Lu2Se3 in Immm, orthorhombic, (010) facet, 5.5 Å thin film by r2SCAN -> mean distance to the nearest neighbour 2.701 Å, distance between the film's outermost nuclei 3.119 Å, shortest distance between two atoms 2.667 Å
ZrSiC2 in P3m1, trigonal by PBE -> calculated smallest direct gap 1.182 eV
WMo2Re2S10 in Cm, monoclinic by PBE+D3(BJ) -> calculated band gap 0.00 eV
ordered Zn0.25Cd0.75P2 in C222, orthorhombic by HSE03 (remark: doubtful: it includes the strain energy of another functional's geometry) -> energy of mixing from CdP2 and ZnP2 in the I4122 structure 3.220 meV/atom